Au2 V1 (space group No. 139)
functional: PBEsol
remark: not the ground state
magnetic moment per atom: 0.55 Bohr magnetons per atom

Ga4 Sc1 V2 (space group No. 139)
functional: HSE06
average volume per atom: 15.3 Å^3/atom